rhombohedral CoO5Sr4 (space group R-3m) by r2SCAN+U -> calculated band-gap energy 2.2 eV